{"formula": "Y3O4At", "sg": "P4/mmm, tetragonal", "xc": "PET-MAD-S 1.6 (machine-learned potential)", "softest optical mode frequency at q = 0 (negative if unstable) [cm^-1]": 32.62}
{"formula": "Si4Ge7C5", "sg": "Pm", "xc": "PET-OMat-S (machine-learned potential)", "softest optical mode frequency at q = 0 (negative if unstable) [cm^-1]": 25.70}
{"formula": "ZnCl2", "case": "2D form, ε_biax = -0.75% in plane", "xc": "DFT-LDA", "softest optical mode frequency at q = 0 (negative if unstable) [cm^-1]": 133.1}
{"formula": "CaNiSi2", "sg": "Cmcm, orthorhombic", "xc": "PET-OMat-S (machine-learned potential)", "softest optical mode frequency at q = 0 (negative if unstable) [cm^-1]": 105.6}
{"formula": "CaCoPd2Ga4", "sg": "R-3m, rhombohedral", "xc": "SevenNet-0 (machine-learned potential)", "softest optical mode frequency at q = 0 (negative if unstable) [cm^-1]": 38.59}
{"formula": "CaYCo2Si", "sg": "Imm2, orthorhombic", "xc": "hybrid DFT (HSE06)", "softest optical mode frequency at q = 0 (negative if unstable) [cm^-1]": 127.5}
{"formula": "Nd2MnReGa2", "sg": "P-4m2, tetragonal", "xc": "PET-OMat-S (machine-learned potential)", "softest optical mode frequency at q = 0 (negative if unstable) [cm^-1]": 60.45}
{"formula": "YAu2Al2", "sg": "I4/mmm, tetragonal", "xc": "hybrid DFT (HSE06)", "softest optical mode frequency at q = 0 (negative if unstable) [cm^-1]": 69.74}
{"formula": "MgZrAu", "sg": "P-62m, hexagonal", "xc": "DFT (PBEsol)", "softest optical mode frequency at q = 0 (negative if unstable) [cm^-1]": 75.69}
{"formula": "MgGaInSe2STe", "sg": "P1", "xc": "PET-MAD-S 1.6 (machine-learned potential)", "softest optical mode frequency at q = 0 (negative if unstable) [cm^-1]": 72.24}
{"formula": "Ru4Si3Ge", "sg": "R3, rhombohedral", "xc": "DFT (PBEsol)", "softest optical mode frequency at q = 0 (negative if unstable) [cm^-1]": 149.2}
{"formula": "CO2", "sg": "P42/mnm, tetragonal", "xc": "r2SCAN+D3(BJ)", "softest optical mode frequency at q = 0 (negative if unstable) [cm^-1]": 103.0}